First-principles data

ωB97M-V//ωB97X-D3(BJ) run on dissociation of gaseous NbO(NH2)⁻ into NbO and NH2⁻ (remark: not checked against measurements; a ground state's spin is unsure) finished: dissociation energy at 0 K = 3.98 eV
ωB97M-V//ωB97X-D3(BJ) run on breakup of free CH3I⁻ (a cluster of weakly interacting fragments) into the CH3⁻ anion and neutral I (remark: not checked against measurements) finished: dissociation energy at 0 K = 2.98 eV
ωB97M-V//ωB97X-D3(BJ) run on gas-phase formation of H⁻ and CCl2Br from the loosely held adduct CHCl2Br⁻ (remark: not checked against measurements) finished: dissociation energy at 0 K = 4.47 eV
ωB97M-V//ωB97X-D3(BJ) run on the gas-phase dissociation BH(OiPr)⁻ → BH + OiPr⁻ (remark: not checked against measurements) finished: dissociation energy at 0 K = 3.53 eV
ωB97M-V//ωB97X-D3(BJ) run on gas-phase dissociation AlH(NiPr2)⁺ → AlH + NiPr2⁺ (rearranged) (remark: not checked against measurements) finished: dissociation energy at 0 K = 1.65 eV
ωB97M-V//ωB97X-D3(BJ) run on dissociation of gaseous WCl(NH2)⁻ into WCl and NH2⁻ (remark: not checked against measurements) finished: dissociation energy at 0 K = 4.90 eV
ωB97M-V//ωB97X-D3(BJ) run on the gas-phase dissociation B(SiCl3)Cl2⁻ → B(SiCl3)Cl⁻ + Cl (remark: not checked against measurements; a ground state's spin is unsure) finished: dissociation energy at 0 K = 4.92 eV
ωB97M-V//ωB97X-D3(BJ) run on gas-phase dissociation AsH2(SiMe3)⁺ → AsH(SiMe3)⁺ (rearranged) + H (remark: not checked against measurements) finished: dissociation energy at 0 K = 2.34 eV
ωB97M-V//ωB97X-D3(BJ) run on the gas-phase dissociation Y(tBu)Cl2⁻ → YCl2⁻ + tBu (remark: not checked against measurements) finished: dissociation energy at 0 K = 1.97 eV
ωB97M-V//ωB97X-D3(BJ) run on gas-phase dissociation Ru(allyl)(cod)⁺ → Ru(allyl) + cod⁺, cod: 1,5-cyclooctadiene (remark: not checked against measurements) finished: dissociation energy at 0 K = 5.26 eV
ωB97M-V//ωB97X-D3(BJ) run on gas-phase reaction GaF3⁻ → GaF2 + F⁻ (remark: not checked against measurements) finished: dissociation energy at 0 K = 3.59 eV
ωB97M-V//ωB97X-D3(BJ) run on gas-phase dissociation ZrCl4(NHMe2)⁺ (in loosely held pieces) → ZrCl3(NHMe2) + Cl⁺ (remark: not checked against measurements) finished: dissociation energy at 0 K = 8.75 eV
ωB97M-V//ωB97X-D3(BJ) run on gas-phase dissociation B(OEt)⁺ → B + OEt⁺ (rearranged) (remark: not checked against measurements) finished: dissociation energy at 0 K = 3.73 eV
ωB97M-V//ωB97X-D3(BJ) run on gas-phase reaction Ge(OH)⁻ → Ge + OH⁻ (remark: not checked against measurements; an atom's spin-orbit lowering may be too small) finished: dissociation energy at 0 K = 3.03 eV
ωB97M-V//ωB97X-D3(BJ) run on gas-phase dissociation FeCpCl⁺ → FeCl⁺ + Cp (remark: not checked against measurements; a ground state's spin is unsure; spin-contaminated) finished: dissociation energy at 0 K = 3.30 eV
ωB97M-V//ωB97X-D3(BJ) run on gas-phase dissociation BH2Ph⁻ → BH2 + Ph⁻ (remark: not checked against measurements) finished: dissociation energy at 0 K = 4.52 eV